Calculations on a (11$\bar{2}$0)-oriented surface of monoclinic ordered Ga$_{0.8}$Al$_{0.2}$As in Cm (4.0 Å film) with GGA-PBEsol yield a conduction band minimum below the vacuum level of 3.74 eV.
Calculations on a V$_{Ti}$[0] center in orthorhombic Ti$_{2}$SiGeO$_{8}$ in Immm (36-atom cell) with r²SCAN yield a mean radial displacement of the defect's first coordination shell (positive outward) of 0.105 Å and a displacement d$_{max}$ of the most displaced host atom of 0.274 Å.
Calculations on the (110) surface of MgAg in Pm-3m (11.4 Å film) with DFT-LDA yield an average nearest-neighbor distance of 2.771 Å, a slab thickness d between the centres of the outermost atoms of 9.340 Å and a minimum interatomic distance of 2.723 Å.
With GGA-PBEsol, we obtain for a (010)-oriented surface of monoclinic Al$_{2}$B$_{2}$As$_{3}$Sb in Cm (9.3 Å film) an E$_{vac}$ − E$_{VBM}$ of 4.86 eV.